First-principles data

We ran r2SCAN+rVV10 on Mg2Sr4SbAs3 (No. 8) (remark: doubtful) and found that its mean electron mass is 0.35 m_e. We ran DFT-r2SCAN on InYTe2 (No. 166) (remark: doubtful: the gap is so narrow that the bands may be inverted) and found that its mean electron mass is 0.56 m_e. We ran DFT-PBEsol on SrBaB2S5 (No. 1) (remark: doubtful) and found that its mean electron mass is 1.48 m_e. We ran mTASK on BeRbK3Sb2 (No. 160) and found that its mean electron mass is 1.27 m_e. When LaInAl2N4 (I-4) is calculated with DFT-r2SCAN, the mean electron mass is 0.24 m_e. We ran DFT-PBEsol on GaAl4P3As2 (R3m) and found that its mean electron mass is 0.33 m_e. We ran DFT-PBEsol on CuYOS (No. 166) (remark: doubtful) and found that its mean electron mass is 0.95 m_e. We ran DFT (LDA) on SrBiSbSnO6 (No. 146) and found that its mean electron mass is 1.51 m_e. We ran optB88-vdW on AlCdCuS3 (No. 8) and found that its mean electron mass is 0.17 m_e. When MgGeN2 (I-42d) is calculated with HLE17, the mean electron mass is 0.27 m_e. When ordered Sc0.875In0.125N (No. 123) is calculated with DFT-r2SCAN, the mean electron mass is 0.26 m_e. When ZnNaKTe2 (No. 119) is calculated with MS2, the mean electron mass is 0.18 m_e.